Computed values

HSE06 hybrid DFT predicts that monoclinic (P21/c) HfO2 with Ga on 9.38% of the cation sites and V on 9.38% of the cation sites (stress-free, one quasi-random Hf26Ga3V3O64 cell) has a mean static k value at fixed strain of 20.3, a lowest principal static dielectric constant at constant strain of 15.8, an ε_2^S (static, ε_1^S ≤ ε_2^S ≤ ε_3^S, principal values) of 21.2 and a maximum principal value of the clamped static dielectric tensor (constant strain) of 24.0.
DFT (PBEsol) predicts that anatase-structured TiO2–SiO2 ordered as a (100) superlattice (3 and 1 cation planes in turn, stress-free, space group Pmma, the ideal anatase cell's axes, single domain at 0 K and fixed strain) (remark: the same calculation in r2SCAN+rVV10 missed its lab check) has a mean static dielectric constant ε_0 of 31.3, a cross-plane static dielectric constant κ of 32.2, a static k-value in the a direction of 32.2, a static dielectric constant along b of 40.5 and a static permittivity ε_c of 21.2.
r2SCAN+rVV10 with PBEsol's Born charges and ε∞ gives NaCl-type MgO with 2 Zr on Mg sites and 2 vacant Mg sites in 16 formula units (most stable ordering found, relaxed to zero stress, space group C2/m, pc axes ordered a ≤ b ≤ c, single domain at 0 K, clamped lattice) (remark: this method missed its lab check; r2SCAN+rVV10 misses the rise in permittivity seen in real (Be,Mg)O films) a mean static dielectric constant ε_0 of 12.8, a static k-value in the a direction of 10.7, a static dielectric constant along b of 13.8 and a static permittivity ε_c of 13.8.
r2SCAN meta-GGA gives tetragonal (P42/nmc) HfO2 doped with Mg on 3.12% of the cation sites, with compensating vacancies on 1.56% and uncompensated vacancies on 3.12% of the O sites (fully relaxed, single Hf31MgO61 SQS) (remark: the same calculation in r2SCAN+rVV10 missed its lab check; the tetragonal cell is distorted, and is tetragonal only on average; the cell is held, and may deform if free; linear only in small fields; functionals disagree widely; the atoms moved further after the cell was relaxed, which leaves some stress) a mean static k value at fixed strain of 43.6, a lowest principal static dielectric constant at constant strain of 19.1, an ε_2^S (static, ε_1^S ≤ ε_2^S ≤ ε_3^S, principal values) of 36.7 and a maximum principal value of the clamped static dielectric tensor (constant strain) of 74.9.